DFT results

indium zinc oxide (amorphous, 1 In per 1 Zn), In atom (bonded to 6 O; 3.83 Å from the defect) at interstitial H (charge +1; as a hydroxyl; nearest metals Zn at 2.4 Å, In at 2.5 Å, Zn at 2.6 Å, In at 2.7 Å and Zn at 2.7 Å) | LAK on r²SCAN geometries (remark: such values missed their lab check, which had only other elements; a learned potential made the glass; includes a lasting rearrangement of the glass; the sign means little, as η is near 1) | ¹¹⁵In nuclear quadrupole coupling constant (C_Q) 187 MHz
a-InGaZnO$_{4}$ obtained at a quenching rate of 3 K ps⁻¹, O atom (bonded to 1 In and 3 Zn; 3.99 Å from the defect) at interstitial H (charge +1; as a hydroxyl; nearest metals Zn at 2.3 Å, Ga at 2.4 Å, Zn at 2.4 Å, In at 2.6 Å and Zn at 2.7 Å) | HSE06 on r²SCAN geometries (remark: such values missed their lab check; a learned potential made the glass; the sign means little, as η is near 1) | ¹⁷O quadrupole coupling C_Q (eQV_zz/h) 2.57 MHz
near-interfacial V_O defect containing 2 added H atoms, a-HfO$_{2}$ on a-InGaZnO$_{4}$, 6.3 Å deep in a-InGaZnO$_{4}$, measured from interface 1 | r2SCAN meta-GGA (remark: one site in one model; a nearby site is lower; a lower state of another sort isn't counted; a lower structure may be missing; the passivant doesn't stay bonded at the defect; includes a wider rearrangement of the stack; not checked against measurements) | E$_{b}$ (positive = bound) vs. 2 isolated interstitial H atoms 5.8 Å into a-InGaZnO$_{4}$, E$_{F}$ at the VBM of a-InGaZnO$_{4}$ -0.86 eV | binding energy (positive if bound) relative to 2 separate atoms of interstitial H 5.8 Å into the amorphous InGaZnO$_{4}$, Fermi level at mid-gap of amorphous InGaZnO$_{4}$ -0.86 eV | binding energy (positive if bound) relative to 2 separate atoms of interstitial H 5.8 Å into the amorphous InGaZnO$_{4}$, Fermi level at the CBM of amorphous InGaZnO$_{4}$ -0.86 eV
alpha-AlF3 (space group R-3c), W on Al's site | r2SCAN meta-GGA | d$_{min}$(W–F), q = +3 1.83 Å | W displacement from the ideal lattice site, charge state +3 0.02 Å | d$_{min}$(W–F), q = +2 1.88 Å | W displacement from the ideal lattice site, charge state +2 0.00 Å | d$_{min}$(W–F), q = +1 1.95 Å | W displacement from the ideal lattice site, charge state +1 0.00 Å